Calculated properties

| crystal | symmetry | case | theory | surface energy [J/m²] |
|---|---|---|---|---|
| Mn3FeAl4 | I4/mmm, No. 139 | (101) face | r2SCAN | 1.60 |